monoclinic SiGe (C2/c), (001) slab, H-capped slab of thickness 13.9 Å by DFT (PBE) (remark: doubtful: it includes the strain energy of another functional's geometry) → excess energy per unit surface area vs. the bulk and free H₂ molecules 0.540 J m-2
4H-SiC (P6₃mc), (101̄0) slab, H-capped slab of thickness 5.4 Å by WC (remark: doubtful: it includes the strain energy of another functional's geometry) → excess energy per unit surface area vs. the bulk and free H₂ molecules -0.044 J m-2
diamond (C), (111) slab, H-capped slab of thickness 12.3 Å by r2SCAN meta-GGA (remark: doubtful: it includes the strain energy of another functional's geometry) → excess energy per unit surface area vs. the bulk and free H₂ molecules -0.948 J m-2
SnSiGe2 (C2/m), (001) surface, 21.3 Å film, hydrogen-capped by MACE-MPA-0 (machine-learned potential) → excess energy per unit surface area vs. the bulk and free H₂ molecules 0.358 J m-2
Si, (111) slab, H-capped slab of thickness 12.6 Å by LAK (remark: doubtful: it includes the strain energy of another functional's geometry) → excess energy per unit surface area vs. the bulk and free H₂ molecules 0.040 J m-2
trigonal Ge₃Sn (P3m1), (112̄0) slab, H-capped slab of thickness 4.2 Å by PET-OMat-S (machine-learned potential) → excess energy per unit surface area vs. the bulk and free H₂ molecules 0.257 J m-2
GeSi3 (P2/m), (100) surface, 6.4 Å film, hydrogen-capped by DFT (PBE) → excess energy per unit surface area vs. the bulk and free H₂ molecules 0.185 J m-2
Ge, (111) slab, H-capped slab of thickness 19.7 Å by PBE+rVV10L (remark: doubtful: it includes the strain energy of another functional's geometry) → excess energy per unit surface area vs. the bulk and free H₂ molecules 0.409 J m-2
α-Sn (Fd-3m), (110) surface, 4.7 Å film, hydrogen-capped by r2SCAN meta-GGA → excess energy per unit surface area vs. the bulk and free H₂ molecules 0.475 J m-2
orthorhombic SnGeSi₄ (Imm2), (010) slab, H-capped slab of thickness 8.0 Å by PET-OMAD-S (machine-learned potential) → excess energy per unit surface area vs. the bulk and free H₂ molecules 0.190 J m-2
Ge3Si (P3m1), (11-20) surface, 4.0 Å film, hydrogen-capped by MACE-MPA-0 (machine-learned potential) → excess energy per unit surface area vs. the bulk and free H₂ molecules 0.197 J m-2
monoclinic Ge₂Si₃ (C2/m), (001) slab, H-capped slab of thickness 10.6 Å by DFT (PBEsol) → excess energy per unit surface area vs. the bulk and free H₂ molecules 0.401 J m-2
zinc-blende SnGe, (110) slab, H-capped slab of thickness 4.4 Å by PET-OMAD-S (machine-learned potential) → excess energy per unit surface area vs. the bulk and free H₂ molecules 0.402 J m-2
tetragonal Si₅C (I4̄m2), (100) slab, H-capped slab of thickness 3.6 Å by PET-OMAD-S (machine-learned potential) → excess energy per unit surface area vs. the bulk and free H₂ molecules -0.126 J m-2
trigonal Ge₅Si (P3m1), (112̄0) slab, H-capped slab of thickness 4.0 Å by PET-OMat-S (machine-learned potential) → excess energy per unit surface area vs. the bulk and free H₂ molecules 0.207 J m-2
SiSn (P63mc), (11-20) surface, 6.3 Å film, hydrogen-capped by MS2 (remark: doubtful: it includes the strain energy of another functional's geometry) → excess energy per unit surface area vs. the bulk and free H₂ molecules 0.205 J m-2
orthorhombic SnSi₂Ge₃ (Pmn2₁), (100) slab, H-capped slab of thickness 4.1 Å by rev-vdW-DF2 (remark: doubtful: it includes the strain energy of another functional's geometry) → excess energy per unit surface area vs. the bulk and free H₂ molecules 0.380 J m-2
monoclinic GeSi₂ (C2/m), (001) slab, H-capped slab of thickness 13.5 Å by MACE-MPA-0 (machine-learned potential) → excess energy per unit surface area vs. the bulk and free H₂ molecules 0.224 J m-2
SnSi3 (P2/m), (100) surface, 22.8 Å film, hydrogen-capped by SCAN (remark: doubtful: it includes the strain energy of another functional's geometry) → excess energy per unit surface area vs. the bulk and free H₂ molecules 0.211 J m-2
Si3GeSn2 (P3m1), (11-20) surface, 8.3 Å film, hydrogen-capped by SevenNet-0 (machine-learned potential) → excess energy per unit surface area vs. the bulk and free H₂ molecules 0.112 J m-2
tetragonal SnSi₂ (I4̄m2), (100) slab, H-capped slab of thickness 6.2 Å by DFT-LDA (remark: doubtful: it includes the strain energy of another functional's geometry) → excess energy per unit surface area vs. the bulk and free H₂ molecules 0.105 J m-2
trigonal Si₃Ge₂Sn (P3m1), (112̄0) slab, H-capped slab of thickness 6.1 Å by DFT (PBE) → excess energy per unit surface area vs. the bulk and free H₂ molecules 0.158 J m-2
trigonal GeSi₅ (P3m1), (112̄0) slab, H-capped slab of thickness 7.8 Å by revTPSS (remark: doubtful: it includes the strain energy of another functional's geometry) → excess energy per unit surface area vs. the bulk and free H₂ molecules 0.110 J m-2
trigonal Si₂GeSn (P3m1), (112̄0) slab, H-capped slab of thickness 4.1 Å by PET-OMAD-S (machine-learned potential) → excess energy per unit surface area vs. the bulk and free H₂ molecules 0.216 J m-2